DFT results

At the harmonic transition-state theory on optB88-vdW//rev-vdW-DF2 level, CH<sub>3</sub>OH* → CH<sub>3</sub>* + OH* on C<sub>2</sub>H<sub>5</sub>/Ru(10-15) (C<sub>2</sub>H<sub>5</sub> precoverage = 5.9 nm⁻²) (simulation cell of 1.35 nm² in the surface plane) (remark: the same calculation in rev-vdW-DF2 missed its lab check on clean surfaces' barriers; the layer has a lower arrangement that the search missed; the search may have missed a lower arrangement of the layer) shows a log₁₀ of the forward rate constant k<sub>f</sub> (s⁻¹) at 200 °C of -3.2, a log₁₀ of the forward rate constant k<sub>f</sub> (s⁻¹) at 300 °C of -0.4, a log₁₀ of the forward rate constant k<sub>f</sub> (s⁻¹) at 400 °C of 1.6 and a log₁₀ of the reaction probability per gas-surface collision at 300 °C, without blocking by the layer of -13.2. At the harmonic transition-state theory on RPBE//rev-vdW-DF2 level, the reaction Cu(dmap)2* → Cu(dmap)* + dmap* on Al-terminated θ-CuAl2(001) precovered with 10.9 O per nm² (1.83 nm² cell, dmap: 1-dimethylamino-2-propoxide) (remark: the surface itself rearranges; the layer rearranges into a higher form than its reference, and a lower one may exist; an adsorbed state may be short-lived; it may split as it lands; the layer has a lower arrangement that the search missed) shows a log₁₀ of the forward rate constant k<sub>f</sub> (s⁻¹) at 200 °C of 3.2, a log₁₀ of the forward rate constant k<sub>f</sub> (s⁻¹) at 300 °C of 4.6 and a log₁₀ of the forward rate constant k<sub>f</sub> (s⁻¹) at 400 °C of 5.6. At the harmonic transition-state theory on r2SCAN+rVV10//rev-vdW-DF2 level, the reaction CH2CHCHCH2* + O* → CH2CHCHCH* + OH* on Ir(100) (remark: the same calculation in rev-vdW-DF2 missed its lab check on barriers) shows a log₁₀(k<sub>1</sub>/s⁻¹), forward step, per site with θ = 1 for each adsorbed reactant, T = 200 °C of 4.7, a log₁₀(k<sub>1</sub>/s⁻¹), forward step, per site with θ = 1 for each adsorbed reactant, T = 300 °C of 6.0, a log₁₀(k<sub>1</sub>/s⁻¹), forward step, per site with θ = 1 for each adsorbed reactant, T = 400 °C of 7.0 and a base-10 logarithm of the per-site reverse rate constant in s⁻¹ at 300 °C and unit coverages of 2.7. According to harmonic transition-state theory on optB88-vdW//rev-vdW-DF2, the decomposition of surface-bound BBr<sub>2</sub> to surface-bound BBr and bromine adatom on Mo(111) (remark: the same calculation in rev-vdW-DF2 missed its lab check on barriers; no saddle was found on the path; a reactant or product has no intact minimum; further bonds break past the saddle) has a log₁₀ of the forward rate constant k<sub>f</sub> (s⁻¹) at 200 °C of 13.0, a log₁₀ of the forward rate constant k<sub>f</sub> (s⁻¹) at 300 °C of 13.1 and a log₁₀ of the forward rate constant k<sub>f</sub> (s⁻¹) at 400 °C of 13.1. At the harmonic transition-state theory on rev-vdW-DF2 level, the reaction TiCpCl3* + H* → TiCpCl2* + HCl* on Al-terminated γ-TiAl(110) precovered with 6.6 H per nm² (simulation cell of 1.37 nm² in the surface plane) (remark: this method missed its lab check on clean surfaces' barriers; the layer rearranges into a lower form than its reference; the layer has a lower arrangement that the search missed; the path's real top is probably higher; only an estimate, as no saddle converged; may be too fast, as any rise to the separated fragments isn't counted) shows a log₁₀(k<sub>1</sub>/s⁻¹), forward step, per site with θ = 1 for each adsorbed reactant, T = 200 °C of -0.7, a log₁₀(k<sub>1</sub>/s⁻¹), forward step, per site with θ = 1 for each adsorbed reactant, T = 300 °C of 2.1 and a log₁₀(k<sub>1</sub>/s⁻¹), forward step, per site with θ = 1 for each adsorbed reactant, T = 400 °C of 4.0. At the harmonic transition-state theory on RPBE//rev-vdW-DF2 level, the elementary step Si<sub>3</sub>H<sub>8</sub>* → SiH<sub>3</sub>SiH<sub>2</sub>SiH<sub>2</sub>* + H* on the Co/Si-terminated CoSi(100) surface precovered by 3.2 Me-amd nm⁻² (1.56 nm² cell, Me-amd: N,N'-dimethylacetamidinate) (remark: it may split as it lands; the layer has a lower arrangement that the search missed; the reactant is unbound in this method, so this means little) shows a log₁₀ of the forward rate constant k<sub>f</sub> (s⁻¹) at 200 °C of 7.5, a log₁₀ of the forward rate constant k<sub>f</sub> (s⁻¹) at 300 °C of 8.4 and a log₁₀ of the forward rate constant k<sub>f</sub> (s⁻¹) at 400 °C of 9.1. According to harmonic transition-state theory on rev-vdW-DF2, the reaction Si3H8* → SiH3SiH2SiH2* + H* on Si-terminated NbSi2(10-12) precovered with 5.2 I per nm² (1.53 nm² cell) (remark: this method missed its lab check on clean surfaces' barriers; an adsorbed state may be short-lived; the surface itself rearranges; the layer rearranges into a higher form than its reference, and a lower one may exist; no saddle, as the path falls straight to the products) has a log₁₀ of the forward rate constant k<sub>f</sub> (s⁻¹) at 200 °C of 10.7, a log₁₀ of the forward rate constant k<sub>f</sub> (s⁻¹) at 300 °C of 10.8 and a log₁₀ of the forward rate constant k<sub>f</sub> (s⁻¹) at 400 °C of 10.8. According to harmonic transition-state theory on RPBE//rev-vdW-DF2, the reaction Cu(P(CH3)3)(acac)* + H* → Cu(P(CH3)3)* + Hacac* on Al/Cu-terminated η2-CuAl(001) (axes b < c < a) (Hacac: acetylacetone (enol), acac: acetylacetonate) (remark: the path's real top is probably higher; only an estimate, as no saddle converged) has a log₁₀(k<sub>1</sub>/s⁻¹), forward step, per site with θ = 1 for each adsorbed reactant, T = 200 °C of -2.5, a log₁₀(k<sub>1</sub>/s⁻¹), forward step, per site with θ = 1 for each adsorbed reactant, T = 300 °C of 0.2, a log₁₀(k<sub>1</sub>/s⁻¹), forward step, per site with θ = 1 for each adsorbed reactant, T = 400 °C of 2.1 and a base-10 logarithm of the per-site reverse rate constant in s⁻¹ at 300 °C and unit coverages of -0.7. According to harmonic transition-state theory on r2SCAN+rVV10//rev-vdW-DF2, the surface reaction Co(CO)<sub>2</sub>(NO)_ads → Co(CO)(NO)_ads + CO_ads at the Co/Si-terminated (110) surface of CoSi<sub>2</sub> (remark: the same calculation in rev-vdW-DF2 missed its lab check on barriers; the saddle has no imaginary mode on a rigid slab) has a log₁₀ of the forward rate constant k<sub>f</sub> (s⁻¹) at 200 °C of 12.1, a log₁₀ of the forward rate constant k<sub>f</sub> (s⁻¹) at 300 °C of 12.1, a log₁₀ of the forward rate constant k<sub>f</sub> (s⁻¹) at 400 °C of 12.1 and a base-10 logarithm of the per-site reverse rate constant in s⁻¹ at 300 °C and unit coverages of 7.2. At the harmonic transition-state theory on RPBE//rev-vdW-DF2 level, the surface step SiI<sub>2</sub>CH<sub>3</sub>* → CH<sub>3</sub>* + SiI<sub>2</sub>* on molybdenum/silicon-terminated tetragonal MoSi<sub>2</sub>(110) shows a log₁₀ of the forward rate constant k<sub>f</sub> (s⁻¹) at 200 °C of -6.8, a log₁₀ of the forward rate constant k<sub>f</sub> (s⁻¹) at 300 °C of -3.4, a log₁₀ of the forward rate constant k<sub>f</sub> (s⁻¹) at 400 °C of -1.0 and a base-10 logarithm of the per-site reverse rate constant in s⁻¹ at 300 °C and unit coverages of 5.4. According to harmonic transition-state theory on r2SCAN+rVV10//rev-vdW-DF2, the reaction CH3Cl* → CH3* + Cl* on Al-terminated D023-ZrAl3(110) (remark: the same calculation in rev-vdW-DF2 missed its lab check on barriers) has a log₁₀ of the forward rate constant k<sub>f</sub> (s⁻¹) at 200 °C of 10.4, a log₁₀ of the forward rate constant k<sub>f</sub> (s⁻¹) at 300 °C of 10.9, a log₁₀ of the forward rate constant k<sub>f</sub> (s⁻¹) at 400 °C of 11.3, a base-10 logarithm of the per-site reverse rate constant in s⁻¹ at 300 °C and unit coverages of -7.8 and a log10 of the reaction probability per gas-surface collision at 300 °C of -0.6. According to harmonic transition-state theory on RPBE//rev-vdW-DF2, the reaction HCOOH* + F* → HCOO* + HF* on Rh(111) precovered with 9.9 F per nm² (1.01 nm² cell) (remark: only an estimate, as no saddle converged) has a log₁₀(k<sub>1</sub>/s⁻¹), forward step, per site with θ = 1 for each adsorbed reactant, T = 200 °C of 5.4, a log₁₀(k<sub>1</sub>/s⁻¹), forward step, per site with θ = 1 for each adsorbed reactant, T = 300 °C of 6.6 and a log₁₀(k<sub>1</sub>/s⁻¹), forward step, per site with θ = 1 for each adsorbed reactant, T = 400 °C of 7.4.